First-principles data

compound  space group  system  method  remark  net spin moment [μB per atom]
FeCaCO2  P4/mmm, No. 123  at the lattice parameters of SrFeCO2  LAK  -  0.4
iron orthotantalate  P2_1/c, No. 14  -  DFT-HSE06  not the ground state  0.8
Co3Ca2LiO6  Fmmm, No. 69  -  DFT-r2SCAN  -  0.0
Ga2Cd3Ni3Fe2  Cmcm, No. 63  -  DFT-PBE  -  0.0
Co3PtGe2Si2  Amm2, No. 38  -  r2SCAN+rVV10  -  0.3
VMnLiO5  Pmn2_1, No. 31  -  PBE+U  -  0.4
VSiC2  P3m1  -  DFT-PBE  -  0.1
NiPtCo6Fe6  P4mm, No. 99  under biaxial strain of +0.5% in the (100) plane  DFT-r2SCAN  -  2.2
VLaS4  P2/m, No. 10  -  rVV10  -  0.3
NbFeCa2O6  P4/mmm, No. 123  -  DFT (LDA)  -  0.3
TiVO3  R3c  -  SCAN  -  0.0
MnS2  Pa-3  -  DFT (LDA)  -  0.3